According to BEEF-vdW, the (100) surface of Ti2Bi (I4/mmm) (4.1 Å film) (remark: doubtful: the cells may differ in a second way, such as a distortion that only some of them made, so their differences needn't come from the stated change) has a WF of 4.02 eV.
At the r²SCAN level, a sheet of TaSn2Se6 (C2/m) (2 layers) shows a WF of 5.34 eV.
According to HSE, a (101)-oriented surface of V-Cr compound V8Cr (I4/mmm, #139) (8.4 Å thin film) has a WF of 3.69 eV.
According to r²SCAN, the (110) surface of HfTiMoCu (P4mm) (6.9 Å film) has a WF of 4.34 eV.
According to HSE, a (110)-oriented film of Gd-Hg compound GdHg (thickness ≈ 13 Å, Mn substituted for the outermost Gd) has a WF of 3.78 eV.
According to HSE, a (001)-oriented surface of niobium platinum germanide (NbPtGe) (Pnma, #62) (3.7 Å thin film) (remark: doubtful) has a WF of 4.34 eV.
At the r²SCAN level, a (010)-oriented surface of magnesium tantalum nitride (Mg2TaN3) (C2/m, #12) (4.6 Å thin film) (remark: doubtful) shows a WF of 4.61 eV.
According to r2SCAN+SOC, a (110)-oriented surface of Sc5Sb4S (I4/mmm, #139) (11.4 Å thin film) has a WF of 4.02 eV.
According to GGA-PBEsol, a (110)-oriented surface of W-Au compound WAu (Pm-3m, #221) (9.0 Å thin film) has a WF of 5.15 eV.
At the HSE level, a (100)-oriented surface of LaMn2GeSi (I4mm, #107) (4.0 Å thin film) (remark: doubtful) shows a WF of 3.43 eV.
According to GGA-PBEsol, a (100)-oriented surface of Ba-Rh-Pt-In compound BaRhPtIn2 (P4/nmm, #129) (4.6 Å thin film) has a WF of 3.33 eV.
At the r2SCAN+SOC level, a (100)-oriented surface of Sr-Rh-Sn compound SrRhSn (P4/nmm, #129) (11.2 Å thin film) shows a WF of 3.09 eV.
At the GGA-PBEsol level, a (101)-oriented surface of iron cobalt nitride (Fe6Co2N) (I4/mmm, #139) (4.1 Å thin film) shows a WF of 4.84 eV.
According to GGA-PBEsol, a (001)-oriented surface of nickel gold silicide (Ni4Au2Si7) (C2/m, #12) (22.4 Å thin film) has a WF of 4.94 eV.
At the optPBE-vdW level, the (001) surface of PdAu4Ag4 (I4/mmm) (4.0 Å film) shows a WF of 5.12 eV.
At the optPBE-vdW level, a (101)-oriented surface of CeCuOTe (P4/nmm, #129) (11.1 Å thin film) shows a WF of 3.78 eV.